When the etch step (*O)2SiF2 + H2O(g) → (*O)SiF2(OH) + *OH (H2O breaking the Si-O back bond) on fluorine-terminated (0001) surface of α-quartz SiO₂ (9.7 F atoms per nm²) (A_cell = 1.44 nm²) is calculated with RPBE//r2SCAN+rVV10 (remark: r2SCAN+rVV10 missed its lab check on barriers; a higher saddle may lie on the way), the intrinsic activation barrier (referenced to the adsorbed reactants) is 1.32 eV, the transition-state energy relative to the separated reactants is 1.34 eV and the Ea,rev is 1.15 eV.
When the etch step (*Si)2Si(OH)2 + H2O(g) + H2O(g) → (*Si)Si(OH)3 + *SiH + H2O(g) (H2O breaking the Si-Si back bond, with a second H2O as the proton's relay; once the site has reacted with 1 H2O) on H-terminated Si(111) with one H per top-layer Si atom (1.15 nm² slab cell) is calculated with rev-vdW-DF2//r2SCAN+rVV10 (remark: r2SCAN+rVV10 missed its lab check on barriers; a higher saddle may lie on the way; other bonds change too), the activation barrier from an intermediate is 1.67 eV, the transition-state energy relative to the separated reactants is 0.53 eV and the reverse reaction barrier with an intermediate as the initial state is 1.46 eV.